Q: What does r2SCAN+SOC give for Sb substituting for Ge in WGeSi (I4mm) (1 in 9)?
A: The density of states within about 0.4 eV of the Fermi level is 0.173 states/eV per atom.

Task: estimate the revPBE result for Ti4Ni4SnGeSi2 (Pm).
Answer: density of states within about 0.4 eV of the Fermi level 0.580 states/eV per atom

Q: What does PBE give for Sn substituting for Sb (next to 3 B and 1 Ga) in GaBSb2 (R3m) (1 in 14)?
A: The density of states within about 0.4 eV of the Fermi level is 0.104 states/eV per atom.

Q: What does LDA give for CdCuAl4O8 (F-43m) (remark: doubtful)?
A: The density of states within about 0.4 eV of the Fermi level is 0.225 states/eV per atom and the spin polarisation near the Fermi level is -93.03 %.

Q: What does PBEsol give for the point defect Y_Ba in barium disilicide (P6/mmm) (1 in 12)?
A: The density of states within about 0.4 eV of the Fermi level is 0.513 states/eV per atom.

Q: What does PBE give for HfTiSi4 (Amm2)?
A: The density of states within about 0.4 eV of the Fermi level is 0.270 states/eV per atom.

Q: What does rev-vdW-DF2 give for the point defect Sb_Mo in TaMoTe4 (P-6m2) (1 in 4) (remark: doubtful)?
A: The density of states within about 0.4 eV of the Fermi level is 0.636 states/eV per atom.

Q: What does PBEsol give for a neutral C vacancy (next to 1 Nb and 5 Ta) in TiTa3Nb2C3 (Cm) (27-atom cell)?
A: The density of states within about 0.4 eV of the Fermi level is 0.513 states/eV per atom.

Task: estimate the PBE+D3(BJ) result for the neutral point defect Va_Te (site 3 of 4) in Td-tungsten ditelluride (24-atom cell).
Answer: density of states within about 0.4 eV of the Fermi level 0.381 states/eV per atom

Task: estimate the PBEsol result for the point defect O_H in Li4RhH4 (I4/m) (1 in 16).
Answer: density of states within about 0.4 eV of the Fermi level 0.135 states/eV per atom

Q: What does PBEsol give for C15 Mg2La?
A: The density of states within about 0.4 eV of the Fermi level is 1.000 states/eV per atom.

Task: estimate the r2SCAN result for Fe substituting for Ni (site 5 of 5) in Pt3Ni5Si8 (Pm) (1 in 10).
Answer: density of states within about 0.4 eV of the Fermi level 0.270 states/eV per atom

Task: estimate the rev-vdW-DF2 result for a neutral V vacancy in CrVSe2Te2 (P-6m2) (24-atom cell) (remark: doubtful).
Answer: density of states within about 0.4 eV of the Fermi level 0.596 states/eV per atom

Task: estimate the LAK result for the neutral point defect H_i in RuPdSi4 (R-3m) (24-atom cell).
Answer: density of states within about 0.4 eV of the Fermi level 0.246 states/eV per atom

Task: estimate the PBEsol result for Nb2AsP (Imm2).
Answer: density of states within about 0.4 eV of the Fermi level 0.275 states/eV per atom

Q: What does GFN1-xTB (tight binding) give for TaSi4C5 (R3m)?
A: The density of states within about 0.4 eV of the Fermi level is 0.230 states/eV per atom.

Q: What does PBE give for an isolated sheet of Nb3SnSe5S3?
A: The density of states within about 0.4 eV of the Fermi level is 0.493 states/eV per atom.

Q: What does r2SCAN+rVV10 give for RhAl2 (P4/mmm)?
A: The density of states within about 0.4 eV of the Fermi level is 0.346 states/eV per atom.

Q: What does PBEsol give for the point defect Ta_Nb in NbPt2Si3 (Pmc21) (1 in 4)?
A: The density of states within about 0.4 eV of the Fermi level is 0.300 states/eV per atom.

Task: estimate the PW91 result for Ta4Zn5 (I4/mmm).
Answer: density of states within about 0.4 eV of the Fermi level 0.501 states/eV per atom

Task: estimate the PBEsol result for Ge substituting for Cu in NiCu (Pm-3m) (6.25% Ge).
Answer: density of states within about 0.4 eV of the Fermi level 0.816 states/eV per atom

Q: What does PBE give for the neutral point defect Fe_Ni in FeNiN (P4/mmm) (24-atom cell)?
A: The density of states within about 0.4 eV of the Fermi level is 0.904 states/eV per atom, the spin polarisation near the Fermi level is -31.66 %, the net spin moment of the cell is 20.62 μB and the largest spin moment on one atom is 2.189 μB.

Q: What does PBE give for fluorite-type cobalt disilicide?
A: The density of states within about 0.4 eV of the Fermi level is 0.366 states/eV per atom.

Task: estimate the PBE result for the point defect K_Ba in Ba2NbTiO6 (P4/mmm) (1 in 6) (remark: doubtful).
Answer: density of states within about 0.4 eV of the Fermi level 0.176 states/eV per atom